DFT results

1. CaCoSn (No. 129): HSE06 hybrid DFT ΔH_f -0.46 eV/atom